splitting of chemisorbed SiBr2N(CH3)2 into adsorbed SiBrN(CH3)2 and a bromine adatom on Si-terminated TaSi2(10-12) by harmonic transition-state theory on rev-vdW-DF2 (remark: this method missed its lab check on barriers) -> log10(k1/s⁻¹), forward step, T = 200 °C 8.9, log10(k1/s⁻¹), forward step, T = 300 °C 9.6, log10(k1/s⁻¹), forward step, T = 400 °C 10.1, log10(k_rev/s⁻¹) at 300 °C, per site at unit coverages 5.7
reaction Ti(C6H6)2* → Ti(cyclo[CCHCHCHCHCH])(C6H6)* + H* on Al-terminated Al3Ti(110) by harmonic transition-state theory on RPBE//rev-vdW-DF2 (remark: the barrier may be too low, as DFT didn't follow the whole path; the reactant is unbound in this method, so this means little) -> log10(k1/s⁻¹), forward step, T = 200 °C 5.2, log10(k1/s⁻¹), forward step, T = 300 °C 6.4, log10(k1/s⁻¹), forward step, T = 400 °C 7.3
splitting of chemisorbed SiH2I into adsorbed SiHI and a hydrogen adatom on Si-terminated Mo5Si3(110) by harmonic transition-state theory on r2SCAN+rVV10//rev-vdW-DF2 (remark: the same calculation in rev-vdW-DF2 missed its lab check on barriers) -> log10(k1/s⁻¹), forward step, T = 200 °C 5.6, log10(k1/s⁻¹), forward step, T = 300 °C 7.0, log10(k1/s⁻¹), forward step, T = 400 °C 8.0, log10(k_rev/s⁻¹) at 300 °C, per site at unit coverages 5.7
dissociation of adsorbed CH3NH2 into adsorbed CH3 and NH2 on the Si-terminated NiSi2(111) surface by harmonic transition-state theory on optB88-vdW//rev-vdW-DF2 (remark: the same calculation in rev-vdW-DF2 missed its lab check on barriers) -> log10(k1/s⁻¹), forward step, T = 200 °C -4.2, log10(k1/s⁻¹), forward step, T = 300 °C -1.3, log10(k1/s⁻¹), forward step, T = 400 °C 0.9, log10(k_rev/s⁻¹) at 300 °C, per site at unit coverages -12.3, log10 of the reaction probability per incident gas molecule at 300 °C -9.1
CH3CH2CH2CH2(ads) → CH3CH2CH2CH(ads) + H(ads) on the Mo(110) surface by harmonic transition-state theory on r2SCAN+rVV10//rev-vdW-DF2 (remark: the same calculation in rev-vdW-DF2 missed its lab check on barriers) -> log10(k1/s⁻¹), forward step, T = 200 °C 7.8, log10(k1/s⁻¹), forward step, T = 300 °C 8.8, log10(k1/s⁻¹), forward step, T = 400 °C 9.5, log10(k_rev/s⁻¹) at 300 °C, per site at unit coverages 3.9
reaction Al(C2H5)2(acac)* → Al(C2H5)(acac)* + C2H5* on Al/Ni-terminated NiAl(110), acac: acetylacetonate by harmonic transition-state theory on r2SCAN+rVV10//rev-vdW-DF2 (remark: the same calculation in rev-vdW-DF2 missed its lab check on barriers) -> log10(k1/s⁻¹), forward step, T = 200 °C 4.1, log10(k1/s⁻¹), forward step, T = 300 °C 5.5, log10(k1/s⁻¹), forward step, T = 400 °C 6.4, log10(k_rev/s⁻¹) at 300 °C, per site at unit coverages 3.1, log10 of the reaction probability per incident gas molecule at 300 °C -3.8
the reaction BH2N(C(CH3)(NCH3))(CH3)* → BHN(C(CH3)(NCH3))(CH3)* + H* on Ru(0001) by harmonic transition-state theory on optB88-vdW//rev-vdW-DF2 (remark: the same calculation in rev-vdW-DF2 missed its lab check on barriers) -> log10(k1/s⁻¹), forward step, T = 200 °C 12.1, log10(k1/s⁻¹), forward step, T = 300 °C 12.4, log10(k1/s⁻¹), forward step, T = 400 °C 12.6, log10(k_rev/s⁻¹) at 300 °C, per site at unit coverages 10.9, log10 of the reaction probability per incident gas molecule at 300 °C 0.0
the reaction CH3C(O)2N* → CH3C(O)O* + N* on Cu(111) by harmonic transition-state theory on RPBE//rev-vdW-DF2 -> log10(k1/s⁻¹), forward step, T = 200 °C 11.3, log10(k1/s⁻¹), forward step, T = 300 °C 11.7, log10(k1/s⁻¹), forward step, T = 400 °C 11.9, log10(k_rev/s⁻¹) at 300 °C, per site at unit coverages -1.1